Simulation summary

[DFT-r2SCAN] orthorhombic Nb₂WCN₂ (Amm2, No. 38), [010]–[001] shear strain: +1.5%: DOS within ~0.2 eV of E_F = 0.153 states/eV per atom, E_strained − E_unstrained = 1.504 meV atom⁻¹, shear stress σ_s = 3.005 GPa
[HSE03] tetragonal Ti₃FeRh₂ (P4/mmm, No. 123) (remark: doubtful): DOS within ~0.2 eV of E_F = 0.529 states/eV per atom
[TM] rhombohedral CuGeAsTe (R3m, No. 160), at the lattice parameters of CuSiAsTe: DOS within ~0.2 eV of E_F = 0.265 states/eV per atom, average band velocity magnitude at E_F = 4.706 10⁵ m/s
[DFT-PBEsol] K2NaAuF6 (Fm-3m) (remark: doubtful: a missing or small moment may come from starting with too little spin, or none): DOS within ~0.2 eV of E_F = 0.896 states/eV per atom
[optPBE-vdW] hexagonal PdGaO₂ (P6₃/mmc, No. 194): DOS within ~0.2 eV of E_F = 0.136 states/eV per atom
[DFT (LDA)] orthorhombic NbNi₂ (Immm, No. 71): DOS within ~0.2 eV of E_F = 0.736 states/eV per atom, average band velocity magnitude at E_F = 3.592 10⁵ m/s
[AM05] tetragonal La₂AsS (P4/mmm, No. 123): DOS within ~0.2 eV of E_F = 0.415 states/eV per atom, average band velocity magnitude at E_F = 6.132 10⁵ m/s
[rev-vdW-DF2] rhombohedral Sn₃Ge₆Si (R3m, No. 160): DOS within ~0.2 eV of E_F = 0.070 states/eV per atom